Simulation summary

Ge4RuP4 (P1) / r2SCAN (remark: doubtful) / average electron effective mass 0.25 mₑ
Ni2SrF6 (P-31m, trigonal) / r²SCAN+rVV10 (remark: doubtful) / average electron effective mass 6.54 mₑ
AlGaZnS2O2 (C2, monoclinic) / HISS / average electron effective mass 0.33 mₑ
CdPbSe2 (P-4m2, tetragonal) / r2SCAN / average electron effective mass 0.70 mₑ